At the r2SCAN on r2SCAN+rVV10 geometries level, a surface Al atom (bonded to 3 N and F; 1.8 Å below the adsorbate-free surface's top heavy atom; Al-N 1.87 to 1.93 Å, Al-F 1.91 Å) beside intact adsorbed Hf(NMe2)4 on AlN(0001) with 0.75 F per top-layer Al atom (at a coverage of 1.00/nm²) (remark: the slab has an unscreened polarization field; partly dissociated, with a bond stretched by over 18%; a bond of the surface opens) shows a Bader charge of Al (ground state) of 2.43 e and a Bader charge of Al (with the core hole, counting its charge) of 2.66 e.